Calculated properties

Task: estimate the the study of a defect (r2SCAN, along one configuration coordinate) result for B on C's site in Al4C2SeS (space group I-4).
Answer: defect Huang-Rhys factor S 8.2 and room-temperature spectral width of the acceptor emission 0.40 eV

Task: estimate the r2SCAN+rVV10 result for the (2 0 -1) face of HgAg2GeTe2S2 (space group C2).
Answer: surface energy 0.42 J/m²